{"compound": "Ge2Se5", "space_group": "I4/mcm", "method": "r2SCAN+rVV10", "theoretical density [g/cm^3]": 5.11, "ΔE vs. competing phases [meV atom⁻¹]": 195, "atomisation energy per atom [eV/atom]": 3.15, "total DOS at the Fermi energy [per eV per atom]": 0.01}
{"compound": "ZnThO3", "space_group": "Pnma, no. 62", "method": "r²SCAN", "theoretical density [g/cm^3]": 9.15, "ΔE vs. competing phases [meV atom⁻¹]": 165, "atomisation energy per atom [eV/atom]": 6.19}
{"compound": "VCr3Ni3", "space_group": "I4mm, no. 107", "method": "r²SCAN", "theoretical density [g/cm^3]": 7.59, "ΔE vs. competing phases [meV atom⁻¹]": 122, "atomisation energy per atom [eV/atom]": 4.16, "total DOS at the Fermi energy [per eV per atom]": 0.80}
{"compound": "CdZnSnSb2Te", "space_group": "P3m1, no. 156", "method": "r2SCAN+rVV10", "theoretical density [g/cm^3]": 5.73, "ΔE vs. competing phases [meV atom⁻¹]": 43, "atomisation energy per atom [eV/atom]": 2.61, "total DOS at the Fermi energy [per eV per atom]": 0.07}
{"compound": "ZrNbMn3Si", "space_group": "P-3m1", "method": "r²SCAN", "theoretical density [g/cm^3]": 7.08, "ΔE vs. competing phases [meV atom⁻¹]": 61, "atomisation energy per atom [eV/atom]": 4.76, "total DOS at the Fermi energy [per eV per atom]": 0.61}
{"compound": "K4LiSn2N3", "space_group": "P41212", "method": "r²SCAN", "theoretical density [g/cm^3]": 2.51, "ΔE vs. competing phases [meV atom⁻¹]": 36, "atomisation energy per atom [eV/atom]": 2.84}
{"compound": "Sn2VO6", "space_group": "Pmn21, no. 31", "method": "r2SCAN+U+rVV10", "theoretical density [g/cm^3]": 6.29, "ΔE vs. competing phases [meV atom⁻¹]": 19}
{"compound": "ZnCr5N4", "space_group": "Cmcm, no. 63", "method": "r²SCAN", "theoretical density [g/cm^3]": 6.28, "ΔE vs. competing phases [meV atom⁻¹]": 42, "atomisation energy per atom [eV/atom]": 4.47, "total DOS at the Fermi energy [per eV per atom]": 0.22}
{"compound": "YPtTiTe5", "space_group": "P21/m, no. 11", "method": "r2SCAN+rVV10", "theoretical density [g/cm^3]": 7.25, "ΔE vs. competing phases [meV atom⁻¹]": 70, "atomisation energy per atom [eV/atom]": 4.39, "total DOS at the Fermi energy [per eV per atom]": 0.22}
{"compound": "VCu2Bi", "space_group": "P-3, no. 147", "method": "r2SCAN+rVV10", "theoretical density [g/cm^3]": 9.00, "ΔE vs. competing phases [meV atom⁻¹]": 52, "atomisation energy per atom [eV/atom]": 3.90, "total DOS at the Fermi energy [per eV per atom]": 0.44}
{"compound": "Sc3B", "space_group": "P-6m2, no. 187", "method": "r²SCAN", "theoretical density [g/cm^3]": 3.17, "ΔE vs. competing phases [meV atom⁻¹]": 15, "atomisation energy per atom [eV/atom]": 4.89, "total DOS at the Fermi energy [per eV per atom]": 0.62}
{"compound": "Sn2WO4", "space_group": "Pbcn, no. 60", "method": "r2SCAN+rVV10", "theoretical density [g/cm^3]": 7.61, "ΔE vs. competing phases [meV atom⁻¹]": 139, "atomisation energy per atom [eV/atom]": 5.46, "total DOS at the Fermi energy [per eV per atom]": 0.05}
{"compound": "KAl3Si", "space_group": "I4mm", "method": "r²SCAN", "theoretical density [g/cm^3]": 2.29, "ΔE vs. competing phases [meV atom⁻¹]": 68, "atomisation energy per atom [eV/atom]": 3.28, "total DOS at the Fermi energy [per eV per atom]": 0.22}
{"compound": "ScZr3N5", "space_group": "Cm, no. 8", "method": "r²SCAN", "theoretical density [g/cm^3]": 5.46, "atomisation energy per atom [eV/atom]": 6.88}
{"compound": "Cs2ReF6", "space_group": "P-3m1, no. 164", "method": "r²SCAN", "theoretical density [g/cm^3]": 5.51, "ΔE vs. competing phases [meV atom⁻¹]": -70, "atomisation energy per atom [eV/atom]": 4.37}
{"compound": "tetragonal BaTiO3", "space_group": "P4mm, no. 99", "method": "r²SCAN", "theoretical density [g/cm^3]": 5.97, "ΔE vs. competing phases [meV atom⁻¹]": -39, "atomisation energy per atom [eV/atom]": 6.46, "measured": "density 6000 kg/m³ (tetragonal)"}
{"compound": "Pt2Si3", "space_group": "Pnma, no. 62", "method": "r²SCAN", "theoretical density [g/cm^3]": 9.86, "atomisation energy per atom [eV/atom]": 5.36, "total DOS at the Fermi energy [per eV per atom]": 0.421}
{"compound": "CaSc2Si2", "space_group": "P4/mbm, no. 127", "method": "r²SCAN", "theoretical density [g/cm^3]": 2.86, "ΔE vs. competing phases [meV atom⁻¹]": 98, "atomisation energy per atom [eV/atom]": 4.54, "total DOS at the Fermi energy [per eV per atom]": 0.35}
{"compound": "perovskite LaTaON2", "space_group": "Imma, no. 74", "method": "r2SCAN+rVV10", "theoretical density [g/cm^3]": 9.23, "ΔE vs. competing phases [meV atom⁻¹]": 46, "atomisation energy per atom [eV/atom]": 7.27}
{"compound": "Ga2O", "space_group": "Pca21", "method": "r²SCAN", "theoretical density [g/cm^3]": 5.52, "ΔE vs. competing phases [meV atom⁻¹]": 86, "atomisation energy per atom [eV/atom]": 3.93, "total DOS at the Fermi energy [per eV per atom]": 0.10, "measured": "Ga2O (phase not stated): density 4.77 g/cm³"}
{"compound": "RuO3", "space_group": "P21/c, no. 14", "method": "HSE06+D3", "theoretical density [g/cm^3]": 5.60}
{"compound": "Mn3InGaAs4", "space_group": "P21/m", "method": "r2SCAN+rVV10", "theoretical density [g/cm^3]": 6.17, "ΔE vs. competing phases [meV atom⁻¹]": 85, "atomisation energy per atom [eV/atom]": 3.47, "total DOS at the Fermi energy [per eV per atom]": 0.38}
{"compound": "SrMn3HfN5", "space_group": "R3m, no. 160", "method": "r²SCAN", "theoretical density [g/cm^3]": 7.41, "ΔE vs. competing phases [meV atom⁻¹]": 144, "atomisation energy per atom [eV/atom]": 5.04, "total DOS at the Fermi energy [per eV per atom]": 0.14}
{"compound": "Zr3P4S10", "space_group": "C2/m, no. 12", "system": "nonmagnetic calculation", "method": "r2SCAN+rVV10", "theoretical density [g/cm^3]": 2.92, "atomisation energy per atom [eV/atom]": 4.60}